Calculated properties

With rigid-ion Morse (force field), we obtain for tetragonal BTO (P4mm) (-0.5% biaxial strain in the (100) plane) (remark: doubtful) a ΔE vs. the undeformed cell of 0.423 meV atom⁻¹ and a ⟨σ∥⟩ (tension positive) of -1.053 GPa.
With GGA-PBE, we obtain for Hf3ZrO8 (Amm2) (-2.4% uniaxial strain along [010], other dimensions held) (remark: doubtful: it includes the strain energy of another functional's geometry) a ΔE vs. the undeformed cell of 25.18 meV atom⁻¹.
With SevenNet-0 (machine-learned potential), we obtain for rhombohedral NbZr3C4 (R-3m) (-1.2% uniaxial strain along [1-100]) a ΔE vs. the undeformed cell of 1.936 meV atom⁻¹ and a uniaxial stress (tension positive) of -4.010 GPa.
Calculations on In3GaSe3S (P3m1) (+1.6% biaxial strain in the (0001) plane, other dimensions held) with PBE+D3(BJ) yield a ΔE vs. the undeformed cell of 3.678 meV atom⁻¹ and a ⟨σ∥⟩ (tension positive) of 1.387 GPa.
Calculations on monoclinic MoW3Si8 (C2/m) (-1.5% uniaxial strain along [010]) with MACE-MPA-0 (machine-learned potential) yield a ΔE vs. the undeformed cell of 4.194 meV atom⁻¹ and a uniaxial stress (tension positive) of -6.603 GPa.
With PET-MAD-S 1.6 (machine-learned potential), we obtain for CaF2-type nickel disilicide (-1.5% uniaxial strain along [001]) a ΔE vs. the undeformed cell of 1.801 meV atom⁻¹ and a uniaxial stress (tension positive) of -2.973 GPa.
Calculations on rock-salt TiN (Fm-3m) (+1.5% shear strain between [001] and [110]) with GFN1-xTB (tight binding) yield a ΔE vs. the undeformed cell of 0.666 meV atom⁻¹ and a shear stress of 1.546 GPa.
Calculations on trigonal GeBi2Sb2Te7 (P-3m1) (+1% biaxial strain in the (0001) plane) with rev-vdW-DF2 yield a ΔE vs. the undeformed cell of 1.180 meV atom⁻¹ and a ⟨σ∥⟩ (tension positive) of 0.675 GPa.
Calculations on orthorhombic SnHfSrBaO6 (Pmmm) (+1.6% uniaxial strain along [010], other dimensions held) with PET-OMAD-S (machine-learned potential) yield a ΔE vs. the undeformed cell of 3.039 meV atom⁻¹ and a uniaxial stress (tension positive) of 4.325 GPa.
With SevenNet-l3i5 (machine-learned potential), we obtain for orthorhombic Ni2PtFe (Pmm2) (-0.75% uniaxial strain along [100]) a ΔE vs. the undeformed cell of 0.341 meV atom⁻¹ and a uniaxial stress (tension positive) of -1.157 GPa.
With PET-OMAD-S (machine-learned potential), we obtain for rhombohedral ZrHfCN (R3m) (+2% biaxial strain in the (0001) plane, other dimensions held) a ΔE vs. the undeformed cell of 16.16 meV atom⁻¹ and a ⟨σ∥⟩ (tension positive) of 10.34 GPa.
Calculations on orthorhombic AlGaPAs (Pmm2) (-2.4% uniaxial strain along [010], other dimensions held) with GFN1-xTB (tight binding) yield a ΔE vs. the undeformed cell of 4.921 meV atom⁻¹ and a uniaxial stress (tension positive) of -3.064 GPa.